According to rev-vdW-DF2, the band of the antisymmetric C-H stretch of CH3 bonded to Si (6 modes per cell) at the reacting site before the step O-SiMe3* + MgCp2 → O-Mg(C5H5)* + Si(C5H5)Me3 (earlier: SiMe3(NMe2) binds at O-H and loses NMe2 as HNMe2) on low-cristobalite SiO2(101) (single-silanol coverage: 4.9 nm⁻²) (1.6 nm² surface cell) has an average length of the stretching bonds of 1.103 Å.